Task: estimate the B3LYP-D4/C-PCM result for the second transition state in the aqueous cleavage of the Si-O bond of Si(OSiH3)2(O⁻)-OSiH3 (a cluster model of SiO2 in an alkali) by water (helped by H3PO4) (3 further explicit waters, etchant at 1 mol/L, associative path; at this point: H transfer).
Answer: Si-O distance (bond to the leaving group) 1.784 Å and magnitude of the imaginary frequency 647 cm-1

Task: estimate the r²SCAN+rVV10 result for S at the coincidence interface of Ru(0001) with two sheets of graphene (one solute atom per 0.82 nm², matched at 13:16 surface cells, rotated by 13.9°, graphene strained by -1% and -1%) (remark: not checked against measurements; an idealized interface, with no sites tried inside the graphene).
Answer: free-surface segregation energy from a substitutional site in bulk Ru (negative if bound) (solute on the Ru fracture surface) -4.80 eV

Q: What does r²SCAN molecular dynamics give for one impact of a neutral 25 eV Ar atom on Si(111) functionalized with CH3 at one per top Si atom (perpendicular incidence, path missing H (2.3 Å above the top) by 1.03 Å and H (2.3 Å above the top) by 1.30 Å, slab temperature 0 K, depth origin at the host's highest atom, increasing downward) (remark: one trajectory, not a mean)?
A: The gain in potential energy (at 1.2 fs) is -0.02 eV, the gain in potential energy (at 7.1 fs) is 0.18 eV, the gain in potential energy (at 13.1 fs) is 1.43 eV, the gain in potential energy (at 19.4 fs) is 4.35 eV, the gain in potential energy (at 26.2 fs) is 6.30 eV and the gain in potential energy (at 33.6 fs) is 3.91 eV.

Q: What does HSE06 ΔSCF on r²SCAN geometries give for a nearest-neighbor La_Zr–Va_O pair in HfZrO4 (hafnium zirconate) [Pc, #7] (polar orthorhombic phase, Hf and Zr in alternate (001) planes, charge +1, on the O site with 2 Zr at 2.04 to 2.16 Å and 1 Hf at 2.13 Å, atom: O with 2 Hf at 2.10 to 2.22 Å, 1 Zr at 2.17 Å and 1 La at 2.45 Å, 2.4 Å from the defect) (remark: such values missed their lab check)?
A: The core-level O 1s binding-energy shift (relative to the same site in the perfect crystal) is -0.28 eV and the core-level O 1s binding-energy shift (relative to the mean over O's sites in the perfect crystal) is -0.05 eV.

Q: What does rev-vdW-DF2 give for Al(CH3)2ClI* → Al(CH3)ClI* + CH3* on D0₂₃ ZrAl3(110) (Al-terminated) (remark: this method puts whole depositions too far uphill)?
A: The reaction energy (each species adsorbed separately) is -0.44 eV.

Q: What does r²SCAN on PBEsol geometries give for randomly distributed Sb_Al substitutional defects in CuAl2 (copper dialuminide) [I4/mcm, #140] (c = 11.9/100 per lattice site, or 18% relative to Al sites only) (remark: not fully relaxed)?
A: The density of states at the Fermi level is 0.26 states/(eV atom).

Task: estimate the HSE06 hybrid DFT result for an O vacancy with added H near the interface of amorphous SiO2 on β-Ga2O3(-201) (interface 1, 1.0 Å deep in β-Ga2O3) (remark: one site in one model; a nearby site is lower; a lower state of another sort isn't counted; the passivant doesn't stay bonded at the defect; includes a wider rearrangement of the stack; its depth differs with its charge; not checked against measurements).
Answer: binding energy (positive if bound) relative to interstitial H 5.2 Å into the β-Ga2O3 (Fermi level at the VBM of β-Ga2O3) 1.09 eV and binding energy (positive if bound) relative to interstitial H 5.2 Å into the β-Ga2O3 (Fermi level at mid-gap of β-Ga2O3) 1.09 eV

Task: estimate the ωB97M-V/SMD//B3LYP-D4 result for the reaction of Si(NHSiH3)2(NH2)-NHSiH3 (cluster model of silicon nitride) with HO2⁻ in water that cleaves the Si-N bond of the cluster while leaving the O-O bond of HO2⁻ intact (1 M etchant, 3 more waters treated explicitly, associative channel) (remark: this method missed its lab check).
Answer: electronic energy of the product complex relative to the separated reactants -95.8 kJ/mol

Task: estimate the r2SCAN meta-GGA result for a nearest-neighbor Be_Al–H_i pair in AlAs (aluminium arsenide) (charge 0, C3v symmetry, atom: the defect's H, with 1 As and 1 Be as neighbours).
Answer: on-site force constant (stiffest axis, with all other atoms held) 16.4 eV/Å², on-site force constant (middle axis, with all other atoms held) 0.54 eV/Å², on-site force constant (softest axis, with all other atoms held) 0.53 eV/Å² and harmonic zero-point energy with H less that with D 51 meV

Q: What does HSE06 on r²SCAN+rVV10 geometries give for 2H-MoSe2 (space group P63/mmc) with Br replacing 2.08% of the Se atoms (6.7×10²⁰ cm⁻³) (bulk layered material, ordered neutral dopants, lattice constants fixed at pristine r2SCAN+rVV10 values, SOC neglected) (remark: this method missed its lab check; its carriers are neither clearly free nor bound)?
A: The calculated change in the band gap on doping (between the host-like band edges) is -0.043 eV.

Task: estimate the CCSD(T)//ωB97X-D3(BJ) result for the gas-phase dissociation Ta(NEt)Br3 → TaBr3 + NEt (remark: not checked against measurements; a ground state's spin is unsure).
Answer: bond dissociation energy at 0 K 6.48 eV

Q: What does optB88-vdW on rev-vdW-DF2 geometries give for an ordered monolayer of the carboxylic acid C13H26O2 (R-COOH → RCOO* + H*, R = dodecyl, H* on a surface anion) on clean rutile SnO2(110) (remark: this kind of calculation missed its lab check; sensitive to the slab's thickness; at one density or more, not every molecule is bonded to the surface; at one density or more, protons moved, so the layer isn't quite the equation's product)?
A: The packing density with the lowest energy per molecule (out of 2.33, 3.11 and 4.66) is 2.33 molecules/nm².